1. Mo₃Mn (space group Cmmm): PET-OMat-S (machine-learned potential) formation energy 0.06 eV per atom
2. La₆Zr₃O₂ (space group I4/mmm): DFT (r2SCAN) formation energy -0.61 eV per atom